decomposition of *Al(CH₃)₃ to *Al(CH₃)₂ and *CH₃ over Al-terminated θ-CuAl₂(001) already covered by 21.9 Cu adatoms per nm², lateral cell area: 1.46 nm²; harmonic transition-state theory on rev-vdW-DF2 (remark: this method missed its lab check on clean surfaces' barriers; the layer has a lower arrangement that the search missed; the barrier may be too high, as the path starts above the reactants' lowest state; the surface itself rearranges; counts from the reactant's rearranged layer; the top may be too high, as its layer is in a higher form than the reactant's; the layer is metastable); log10 of the reaction probability per gas-surface collision at 300 °C: 0.0
Si(nPr)Cl3 adsorbed on bare W(110), non-dissociative adsorption, θ = 0.88 nm⁻²; r2SCAN+rVV10 (remark: this method missed its lab check; at best metastable, as a reacted form is lower in r2SCAN+rVV10); adsorbate binding energy E_b (more negative = stronger binding): -1.00 eV
amorphous In-Ga oxide (In:Ga = 1:1), In atom (neighbours O at 2.03, 2.08, 2.09, 2.20 and 2.30 Å; nearest metal Ga at 3.22 Å; 5.12 Å from the defect) at an O vacancy (charge +1; the missing O was bonded to 3 Ga; nearest metals Ga at 1.8 Å, Ga at 2.0 Å, Ga at 2.5 Å, In at 3.4 Å and Ga at 3.9 Å); HSE06 on r2SCAN geometries (remark: a learned potential made the glass; it may ionize in a larger cell; this form is never the stable one in HSE06); s-orbital spin population in the atom's PAW sphere: 0.009 electrons; p-orbital spin population in the atom's PAW sphere: 0.003 electrons; d-orbital spin population in the atom's PAW sphere: 0.001 electrons
amorphous In-Ga-O with In:Ga = 1:2, Ga atom (bonded to 4 O; 2.46 Å from the defect) at interstitial H (charge +1; as a hydroxyl; nearest metals Ga at 2.4 Å, Ga at 2.5 Å, In at 2.6 Å, In at 2.9 Å and In at 3.1 Å); r²SCAN (remark: not checked against measurements; a learned potential made the glass; without the cell's charged background, about 0.2 eV higher per unit of positive charge; with the core hole its sign may differ); ΔE_B(Ga 1s, initial state) with respect to the pristine-film Ga average: -0.05 eV; initial-state Ga 1s core-level binding energy shift relative to the same atom in the defect-free structure: -0.14 eV
AlN(0001), with NH2 on three in four of the top Al atoms and NH3 on the rest, O atom (in C2H3O2, which has no bond to the surface; bonded to C; accepting 2 H bonds from N; one of 2 alike) of reacted acetic acid (split into C2H3O2 (with no bond to the surface) and H (on N)), coverage 1.00 per nm²; PBEsol ΔSCF on r2SCAN+rVV10 geometries (remark: its lab check passed, but had no case like this; the slab has an unscreened polarization field; the slab's own field lowers the top's lines by roughly 0.55 eV against the substrate's; other products may be lower); O 1s BE (vs. E_vac of the adsorbate-free surface, one-point calibration to experiment): 534.68 eV
InGaZnO₄ quenched into the amorphous state at 270 K ps⁻¹, O atom (neighbours Zn at 1.90 Å (which has 4 O), Zn at 1.95 Å (4 O), In at 2.09 Å (5 O), Zn at 2.09 Å (5 O); 3.29 Å from the defect) at an O vacancy (charge 0; the missing O was bonded to 1 In, 1 Ga and 1 Zn; nearest metals Ga at 1.6 Å, In at 2.4 Å, Zn at 2.5 Å, Zn at 2.8 Å and In at 3.0 Å); r²SCAN (remark: not checked against measurements; a learned potential made the glass; it may ionize in a larger cell; with the core hole its sign may differ); ΔE_B(O 1s, initial state) with respect to the pristine-film O average: -0.31 eV; initial-state O 1s core-level binding energy shift relative to the same atom in the defect-free structure: 0.18 eV
elementary step Al(CH₃)₃F* + TiF₃* → Al(CH₃)₂F* + Ti(CH₃)F₃* on the Al-terminated (110) surface of γ-TiAl; harmonic transition-state theory on RPBE//rev-vdW-DF2 (remark: may include the slab's own magnetism; a lower minimum lies just before the saddle); 200 °C forward rate constant per site at unit coverages, log10(k/s⁻¹): 3.7; 300 °C forward rate constant per site at unit coverages, log10(k/s⁻¹): 5.3; 400 °C forward rate constant per site at unit coverages, log10(k/s⁻¹): 6.4
isolated Ir adatom on two pseudomorphic Pt layers grown on Ir(111); transition-state theory on r2SCAN+rVV10 (remark: not checked against measurements; functionals disagree on its spin; the added element's arrangement is assumed); jump rate per path along the easiest diffusion direction at 25 °C: 1.1e+09 s⁻¹; jump rate per path along the easiest diffusion direction at 100 °C: 4.6e+09 s⁻¹; jump rate per path along the easiest diffusion direction at 250 °C: 2.4e+10 s⁻¹; jump rate per path along the easiest diffusion direction at 400 °C: 5.9e+10 s⁻¹
amorphous Al₂O₃ with 7.2×10¹⁴ OH/cm², reaction Mo(CO)6 → Mo(CO)5* + CO at a full inhibitor layer of acetylacetone (enol) (bound by Hacac + OH* → C5H7O2* + H2O; 3.6 per nm²), less one molecule per cell,, slab cell with a surface area of 1.11 nm²; rev-vdW-DF2//r2SCAN+rVV10 (remark: not checked against measurements; one patch of a glass that a learned potential made; the slab has a lower form); ΔE_TS (vs. separated reactants): 1.45 eV; activation energy from the adsorbed state: 1.83 eV; reaction energy with the products still adsorbed, referenced to the separated reactants: 1.24 eV; reaction energy from the separated reactants to the separated products: 1.01 eV
the gas-phase dissociative ionization e⁻ + IrF(NH2) → IrF⁺ + NH2 + 2 e⁻; B2GP-PLYP-D3(BJ)//ωB97X-D3(BJ) (remark: not checked against measurements; a ground state's spin is unsure; spin-contaminated); thermochemical onset at 0 K: 13.16 eV
Si adatom on the Ca/Si-terminated (10-11) surface of R-3m CaSi₂, most stable bulk-truncated termination; GGA-PBEsol (remark: the same calculation in r2SCAN missed its lab check on pure metals' adatoms; may include the magnetism of the slab's underside; uses lower magnetic states in which it wasn't relaxed; this ideal face wouldn't be stable in equilibrium); migration energy barrier in the [010] direction: 1.33 eV
the reaction Mo(N(CH3)2)2(NH)* → Mo(N(CH3)2)(NH)* + N(CH3)2* on Mo/N-terminated β-Mo2N(001); r2SCAN+rVV10//rev-vdW-DF2 (remark: this method puts whole depositions too far uphill); energy change of the surface reaction, each species adsorbed on its own: 0.15 eV
Ti(CH3CH(CH3)O)2 adsorbed on N/Ti-terminated TiN(100); rev-vdW-DF2 (remark: this method missed its lab check); formation energy referenced to solid Ti and gas-phase CH₄, H₂O and H₂: 0.76 eV
antipolar orthorhombic (Pbca) Hf0.5Zr0.5O2 with Sn on 18.8% of the cation sites, stress-free, one quasi-random Hf13Zr13Sn6O64 cell; r2SCAN+rVV10; mean q_B(Sn): 2.60 e; mean q_B(Hf): 2.73 e; mean q_B(Zr): 2.69 e; mean q_B(O): -1.35 e
a-In–Ga–Zn–O with cation ratio In:Ga:Zn = 3:1:1, O atom (of a hydroxyl; neighbours Ga at 2.04 Å (which has 5 O), In at 2.28 Å (5 O), In at 2.34 Å (6 O); H at 0.979 Å; 0.98 Å from the defect) at interstitial H (charge +1; as a hydroxyl; nearest metals Ga at 2.5 Å, Zn at 2.6 Å, In at 2.7 Å, In at 2.9 Å and In at 3.1 Å), 1 eV line broadening, absolute energy scale set by the measured peak of ZnO; LAK with a full core hole on r2SCAN geometries (remark: not checked against measurements; a learned potential made the glass); O K-edge XAS peak cross-section (1st of 2 peaks): 1.46 Mb; oxygen K-edge photoabsorption cross section at peak 2 of 2: 1.01 Mb
gaseous Se(SiMe3)F, name: fluoro(trimethylsilyl)selenium; ωB97X-D3(BJ); Hirshfeld charge of the selenium atom: 0.03 e; Hirshfeld charge on the trimethylsilyl ligand: 0.15 e; Hirshfeld charge of the fluorine atom: -0.19 e
the reaction CH3C(C)O* + O* → CH2C(C)O* + OH* on Mo(110); optB88-vdW//rev-vdW-DF2 (remark: not checked against measurements); energy change of the surface reaction, each species adsorbed on its own: 0.91 eV
gas-phase reaction WCl5(OMe) → WCl5 + OMe; a collision-limit estimate on r2SCAN-D4//PBE0-D3(BJ) (remark: not checked against measurements; spin-orbit coupling is treated only roughly); upper limit of log10 k∞ (k∞ in s⁻¹) at 200 °C: -12.0; upper limit of log10 k∞ (k∞ in s⁻¹) at 300 °C: -6.7; upper limit of log10 k∞ (k∞ in s⁻¹) at 400 °C: -3.0
gaseous SbOF2⁺, triplet, cation of: difluorooxoantimony; ωB97M-V//ωB97X-D3(BJ) (remark: a ground state's spin is unsure); triplet-to-singlet electronic energy change: 0.13 eV
the reaction SiH4* → SiH3* + H* on Rh(111) precovered with 4.0 Cl per nm², 1.01 nm² cell; harmonic transition-state theory on r2SCAN+rVV10//rev-vdW-DF2 (remark: the same calculation in rev-vdW-DF2 missed its lab check on clean surfaces' barriers; an adsorbed state may be short-lived; it may split as it lands; no saddle was found on the path; the slab's lower magnetic state isn't used; further bonds break past the saddle); log10 of the forward rate coefficient in s⁻¹ at 200 °C: 12.0; log10 of the forward rate coefficient in s⁻¹ at 300 °C: 12.3; log10 of the forward rate coefficient in s⁻¹ at 400 °C: 12.5
CHNH* → CNH* + H* on the Si-terminated NbSi₂(10-12) surface; rev-vdW-DF2; length of the breaking C-H bond in the transition state: 1.51 Å; imaginary frequency of the transition state (magnitude, rigid slab): 992 1/cm; Bader charge on the adsorbate in the transition state (net): -1.83 e; ZPE correction to E_a,fwd: -0.16 eV
vapor-phase H₂O addition to MoO₂F₂ producing MoO(OH)₂F₂; PW6B95-D3(BJ)//ωB97X-D3(BJ) (remark: not checked against measurements); activation enthalpy ΔH‡ at 298 K for the singlet pathway from isolated reactants: 58.9 kJ/mol
an isolated pair of neutral Se and Mo atoms, lowest electronic state found, spin-unrestricted; scalar-relativistic r2SCAN; 2M_S at R = 0.35 Å: 0.00; 2M_S at R = 0.4 Å: 0.00; 2M_S at R = 0.45 Å: 2; 2M_S at R = 0.5 Å: 2; 2M_S at R = 0.6 Å: 0.00; 2M_S at R = 0.7 Å: 0.00
amorphous HfO₂ with 6.7×10¹⁴ OH/cm², reaction O-H* + Hf(MeCp)2Me(OMe) → O-Hf(MeCp)2Me* + MeOH (Hf(MeCp)2Me(OMe) = methoxo(methyl)bis(methylcyclopentadienyl)hafnium) at a full inhibitor layer of bis(dimethylamino)dimethylsilane (bound by SiMe2(NMe2)2 + H* → SiC4H12N* + C2H7N; 1.7 per nm²), less one molecule per cell,, 10 Pa gas pressure, 1.19 nm² cell; transition-state theory on ωB97M-V//r2SCAN+rVV10 (remark: not checked against measurements; a spectator ligand has slipped on or left its metal; one patch of a glass that a learned potential made; with estimated vibrations); log10 of the site-normalized net reaction rate in s⁻¹ at 150 °C, with competing channels neglected: -2.2; log10 of the site-normalized net reaction rate in s⁻¹ at 250 °C, with competing channels neglected: -0.8; log10 of the site-normalized net reaction rate in s⁻¹ at 350 °C, with competing channels neglected: -1.4
an isolated pair of neutral O and In atoms, lowest electronic state found, head-on collision, by centre-of-mass energy; scalar-relativistic PBE0 (remark: not checked against measurements); r_min at 1000 eV: 0.4634 Å; r_min at 3000 eV: 0.2993 Å
gaseous Ta(NEt2), name: (diethylamido)tantalum; ωB97M-V//ωB97X-D3(BJ) (remark: a ground state's spin is unsure; not a one-electron transition, so may not be a spectrum's first strong band); cation energy change on optimisation from the neutral molecule's geometry (cation isomerises): -0.21 eV
GaAs (F-43m) with Cd on 3.7% of the Ga sites (8.1×10²⁰ cm⁻³), periodic array of neutral dopants, at the undoped r2SCAN lattice, no spin-orbit coupling; TASK on r2SCAN geometries (remark: the same calculation in HSE06 missed its lab check); upward shift of the absorption onset energy: 0.340 eV; hole conductivity effective mass: 0.422 m_e; ω_p (unscreened): 1.63 eV
bare C54-TiSi2(001), Si atom (in Cl3Si; bonded to 3 Cl, and to Si of the surface) of reacted SiCl4 (split into Cl3Si (on Si and Ti) and Cl (on Ti)), coverage 0.64 per nm²; r2SCAN ΔSCF on r2SCAN+rVV10 geometries (remark: its lab check passed, but had no case like this; the thin slab distorts; the surface is metastable, as it has a lower form; other products may be lower); Si 2p3/2 core-electron binding energy (CEBE) from E_F on a scale anchored to one measured line: 102.13 eV; Si 2p3/2 binding energy shift relative to the substrate peak: 3.16 eV; Si 2p3/2 CLS in the initial-state approximation, relative to the substrate peak: 2.67 eV; final-state contribution to the Si 2p3/2 core-level shift relative to the substrate peak: 0.49 eV
the gas-phase dissociative ionization e⁻ + PhPO3H2 → C6H6O2P (SMILES O=[P](O)c1ccccc1) + OH⁺ + 2 e⁻, parent molecule: phenylphosphonic acid; PBE0-D3(BJ)//ωB97X-D3(BJ) (remark: not checked against measurements); thermochemical onset at 0 K: 17.82 eV
substitutional fluorine impurity (F_O) in amorphous In-Ga-Zn-O of composition In:Ga:Zn = 2:3:1, O site, first coordination shell in the undefected structure: 2 Ga (1.84, 1.87 Å) + 1 In (2.07 Å); HSE06 (remark: a learned potential made the glass; not checked against measurements; one site in one model; includes a lasting rearrangement of the glass); (+/-) level's depth below the conduction band minimum: -0.63 eV
polar orthorhombic (Pca21) HfO2 with Zr on 75% of the cation sites, with the dopants filling adjacent cation planes in turn, normal to the polar phase's b axis, stress-free, Zr24Hf8O64 cell, uniform polarization reversal with the polar and spacer layers swapping roles; r²SCAN (remark: not checked against measurements; another path to the same state is lower); energy barrier to polarisation reversal, ΔE_b: 74.5 meV per formula unit
the reaction CH3CH(CH3)N* → CH3C(CH3)N* + H* on Al/Ni-terminated NiAl(110); harmonic transition-state theory on RPBE//rev-vdW-DF2; log10 of the forward rate coefficient in s⁻¹ at 200 °C: 3.7; log10 of the forward rate coefficient in s⁻¹ at 300 °C: 5.3; log10 of the forward rate coefficient in s⁻¹ at 400 °C: 6.4; common logarithm of the rate constant of the back reaction in s⁻¹ per site, at 300 °C and unit coverages: 7.6